DFT results

GGA-PBEsol predicts that Zn3Pt12Cr in P4/mmm (-1% (001) biaxial strain) has a net magnetic moment μ of 0.12 μB per atom.
r2SCAN+rVV10 predicts that YBrClI in P-1 (+1% uniaxial strain along [010], other dimensions held) has a calculated direct band gap of 3.061 eV.